Simulation summary

Crystal & Space group & System & Functional & Remark & Result \\
\hline
tetragonal AlVO4 & I4_1/amd & on the lattice of ScVO4 & HSE06 & - & mean nearest-neighbour distance 1.788 Å; average distance from the Al site to its 8 nearest neighbors 2.259 Å \\
tetragonal Pt12Ag3Sn & P4/mmm & on the lattice of Ni12Ag3Sn & PBEsol & - & mean nearest-neighbour distance 2.564 Å; average distance from the Pt site to its 12 nearest neighbors 2.572 Å \\
ferroelectric LiTaO3 & R3c & +1.12% shear strain between [0001] and [11-20] & HSE06 & - & mean nearest-neighbour distance 1.935 Å; minimum first-shell coordination distance d_min of O 1.907 Å; largest O–ligand distance in the first coordination shell 2.291 Å \\
monoclinic ordered Cs0.5Rb0.5KPtTe2 & C2 & +1% biaxial strain in the (010) plane, other dimensions held & HSE06 & - & mean nearest-neighbour distance 3.048 Å; minimum first-shell coordination distance d_min of Pt 2.654 Å; largest Pt–ligand distance in the first coordination shell 2.666 Å \\
La6Sb3PSe2 & C2/m & on the lattice of La6As3PSe2 & r2SCAN & - & mean nearest-neighbour distance 3.020 Å; average distance from the Sb site to its 6 nearest neighbors 3.134 Å \\
rhombohedral Cd4Mg3S2Se5 & R3m & +2.4% biaxial strain in the (11-20) plane, other dimensions held & HSE06 & - & mean nearest-neighbour distance 2.775 Å; minimum first-shell coordination distance d_min of S 2.690 Å; largest S–ligand distance in the first coordination shell 2.839 Å \\
stannite Cu2CdSiTe4 & I-42m & +2.4% biaxial strain in the (110) plane, other dimensions held & HSE06 & - & mean nearest-neighbour distance 2.622 Å; minimum first-shell coordination distance d_min of Cd 2.877 Å; largest Cd–ligand distance in the first coordination shell 2.906 Å \\
AsOF & P21/c & - & rev-vdW-DF2 & doubtful & mean nearest-neighbour distance 1.816 Å; lattice constant a 5.024 Å \\